DFT results

r²SCAN+U predicts that Zn2MnTa2O8 (C2/c, #15) (calculated at 600 K) has a cubic-to-harmonic force ratio in percent at classical thermal displacements of 22, a four-phonon percentage of the total scattering rate of heat-carrying phonons of 13 and a 100 × κC/(κP + κC) of 31.
r²SCAN+rVV10 predicts that KSbCl6 (C2/c, #15) has a constant-volume specific heat capacity at 298 K of 0.499 J/(g K).
r²SCAN gives BaP2O6 (barium metaphosphate) (P212121, #19) an electron Fröhlich coupling constant of 3.27, an electron polaron binding energy of 154 meV, a polaron-renormalized electron effective mass of 0.99 mₑ, a Fröhlich α (holes) of 11.5 and a mean polar LO phonon energy of 45 meV.
r²SCAN predicts that Sc2AsTe (P63/mmc) has an energy of the highest-frequency phonon mode of 33 meV.
r²SCAN predicts that Mg2ZnO3 (Cmc21, #36) has a maximum longitudinal piezoelectric modulus e of 1.53 C/m2, a largest longitudinal piezoelectric modulus d of 18.1 pC/N, a max. shear d coefficient of 21.7 pC/N, an absolute value of the hydrostatic piezoelectric charge coefficient of 2.4 pC/N, a maximum longitudinal piezoelectric voltage coefficient g33* of 176 mV m/N and a (k_t²)_max of 17.5 %.
HSE06+SOC gives p-type carriers in CdSnF6 (R-3, #148) a thermopower S with 1e+18 carriers/cm³ at 300 K of 776 μV K⁻¹, a thermopower S with 1e+19 carriers/cm³ at 300 K of 577 μV K⁻¹, a thermopower S with 1e+20 carriers/cm³ at 300 K of 379 μV K⁻¹ and a thermopower S with 1e+21 carriers/cm³ at 300 K of 183 μV K⁻¹.
HSE06+SOC predicts that electrons in the conduction band of MoP2O8 (P21212, #18) (remark: The electrons are so heavy that they may hop rather than move in bands, which the calculation assumes) has a thermopower S with 1e+18 carriers/cm³ at 300 K of -742 μV K⁻¹, a thermopower S with 1e+19 carriers/cm³ at 300 K of -544 μV K⁻¹, a thermopower S with 1e+20 carriers/cm³ at 300 K of -347 μV K⁻¹ and a thermopower S with 1e+21 carriers/cm³ at 300 K of -159 μV K⁻¹.
r²SCAN+SOC predicts that electrons in the conduction band of ordered Sr3.5Ca0.5PdO6 (R32, #155) has a thermopower S with 1e+18 carriers/cm³ at 300 K of -759 μV K⁻¹, a thermopower S with 1e+19 carriers/cm³ at 300 K of -561 μV K⁻¹, a thermopower S with 1e+20 carriers/cm³ at 300 K of -364 μV K⁻¹ and a thermopower S with 1e+21 carriers/cm³ at 300 K of -174 μV K⁻¹.